Simulation summary

## tetragonal Al3 Fe4 (space group I4/mmm)
OFR2 results
calculated band gap: 0.00 eV

## hexagonal Fe1 N3 Sr3 (space group P6_3/m)
PBEsol+DMFT results
largest lasting moment of a d shell in the paramagnet: 2.248 μB
largest instantaneous moment of a d shell: 2.615 μB

## As4 Cu1 Pd1 Sr2, film with its surfaces parallel to the (110) planes, slab thickness of about 8 Å, indexed in the ordered cell, Pd atoms nearest the surface replaced with Ni
BEEF-vdW results
work function: 3.91 eV

## cubic barium yttrium oxide (space group Fd-3m)
r2SCAN meta-GGA results
lattice constant a: 9.955 Å

## trigonal Bi1 Co1 Cu1 Sn1 (space group P3m1)
DFT (PBEsol) results
density of states within about 0.4 eV of the Fermi level: 0.637 states/eV per atom

## cubic In1 Mg1 Rh1 Zr1 (space group F-43m), neutral Mg-on-Rh antisite defect, cell size N_atoms = 32
r2SCAN meta-GGA results
mean outward shift of the defect site's first shell of neighbours: 0.048 Å
largest shift of a host atom: 0.068 Å

## rhombohedral In1 La4 Zn2 (space group R-3m), neutral In-on-La antisite defect (10-fold site), 28 atoms per supercell, pure elements as reference
SevenNet-l3i5 (machine-learned potential) results
formation energy: -0.04 eV

## orthorhombic N1 Sc1 Ti1(100) (space group Pnma), 10.6 Å slab
MS-PBEl results
remark: doubtful: the cells may differ in a second way, such as a distortion that only some of them made, so their differences needn't come from the stated change
work function: 3.21 eV

## tetragonal Al1 Ni2 Ti2(100) (space group P4/mbm), 6.7 Å slab
EAM (force field) results
surface energy: 1.39 J/m²

## tetragonal Cd1 Mg1 S8 Zn6 (space group P-42m), Hg atom occupying a Zn lattice site (site 1 of 3), on 1 of 12 sublattice sites
r2SCAN meta-GGA results
lattice constant a: 5.509 Å
lattice constant c: 11.05 Å
mean distance from the doped site to its 4 nearest neighbours: 2.545 Å
change in volume per atom: 1.692 %

## BaCaZn (space group P4/nmm), Cu substituting for Zn, 1 in 8
DFT (PBEsol) results
substitution energy: 0.52 eV

## stannite-type Cu2CdGeTe4, Mn atom occupying a Cu lattice site, on 1 of 8 sublattice sites
DFT (PBEsol) results
remark: doubtful: the moment doesn't fit the electron count, so bands are partly filled on this k-mesh
net spin moment of the cell: 4.37 μB
largest spin moment on one atom: 3.955 μB

## trigonal Al1 Ge1 O3 (space group P-31m)
DFT (PBEsol) results
hole mass (harmonic mean over directions): 0.648 m_e
shear modulus (Hill average): 71.58 GPa
Young's modulus (Hill average): 182.9 GPa
elastic constant C11: 312.4 GPa
elastic constant C12: 86.53 GPa
elastic constant C13: 66.78 GPa

## orthorhombic tantalum pentoxide (space group Cmmm), Mo atom occupying a Ta lattice site, 12.5% Mo doping
DD-RSH-CAM results
net spin moment of the cell: 1 μB
largest spin moment on one atom: 0.559 μB

## Ti2AlC MAX phase, Hf atom occupying a Ti lattice site, on 1 of 16 sublattice sites
DFT (PBEsol) results
density of states within about 0.4 eV of the Fermi level: 0.386 states/eV per atom

## monoclinic I4 In2 Sr1(100) (space group C2/m), 6.1 Å slab
HSE06 hybrid DFT results
mean distance to the nearest neighbour: 3.223 Å
distance between the film's outermost nuclei: 4.169 Å
shortest distance between two atoms: 3.193 Å

## tetragonal Mg5 Se4 Te1 (space group I4/m)
HSE06 hybrid DFT results
lattice constant a: 8.778 Å
lattice constant c: 5.571 Å
density: 4.372 g/cm³
mean distance to the nearest neighbour: 2.683 Å
mean distance from Se to its 6 nearest neighbours: 2.759 Å

## Cu2SnCl6 (space group R3), sheet, 1 layer
HSE06+D3 results
cleavage energy: 0.18 J/m²

## monoclinic Cd2 S5 Se1 Zn4 (space group Pm), Hg atom occupying a Cd lattice site (next to 4 S), on 1 of 4 sublattice sites
HSE06 hybrid DFT results
calculated widest gap near the Fermi level: 2.338 eV
calculated gap between filled and empty levels: 2.338 eV

## orthorhombic Co4 Ga1 Mn2 V1 (space group Amm2)
DFT (PBEsol) results
remark: doubtful: it relaxed to a cell whose proportions differ from the given one's by over 8%
density of states within about 0.4 eV of the Fermi level: 0.642 states/eV per atom
spin polarisation near the Fermi level: 49.48 %
largest spin moment on one atom: 2.981 μB
energy of mixing from Mn3Co4Ga and V3Co4Ga in the I4/mmm structure: -27.09 meV/atom

## Ba3Bi4O12 (space group Im-3), neutral Bi vacancy, 38-atom cell, from the pure elements
HSE06 hybrid DFT results
remark: doubtful: it includes the strain energy of another functional's geometry
formation energy: 7.54 eV

## orthorhombic Co1 Y3(100) (space group Pnma), 10.3 Å slab
r2SCAN meta-GGA results
surface energy: 1.16 J/m²

## orthorhombic Hf3 Ni2 Ta1 (space group Fmm2), neutral Ni-on-Hf antisite defect (next to 7 Hf, 4 Ni and 4 Ta), 36 atoms per supercell, pure elements as reference
DFT-LDA results
remark: doubtful: it includes the strain energy of another functional's geometry
formation energy: 0.68 eV

## tetragonal Ca2 La1 Mg3(110) (space group P4/mmm), 11.0 Å slab
DFT (PBEsol) results
density of states within about 0.2 eV of the Fermi level: 1.085 states/eV per atom

## PtAg3 (space group I4/mmm)
DFT-LDA results
remark: doubtful: it includes the strain energy of another functional's geometry
formation energy: 0.04 eV per atom

## monoclinic Cd4 Se4 Te1 Zn1 (space group C2)
Stillinger-Weber (force field) results
volume: 27.7 Å³ per atom

## tetragonal In2 La3 Zn1 (space group P4/mmm)
MS-B86bl results
density of states within about 0.2 eV of the Fermi level: 0.845 states/eV per atom

## Mg2ZnSSe2 (space group Cmc21)
rev-vdW-DF2 results
calculated band gap: 2.21 eV

## L12 trinickel silicide
r2SCAN+rVV10 results
volume: 10.3 Å³ per atom

## Sc6TeO12 (space group R-3), (11-20) surface, 9.2 Å film
r2SCAN meta-GGA results
surface energy: 1.44 J/m²

## ScIr2Ga4 (space group R-3m), (0001) surface, 20.7 Å film
HSE06 hybrid DFT results
density of states within about 0.2 eV of the Fermi level: 0.377 states/eV per atom

## Nb4MoSi3 (space group C2/c), neutral Mo vacancy, 32-atom cell
HSE06 hybrid DFT results
density of states within about 0.4 eV of the Fermi level: 0.468 states/eV per atom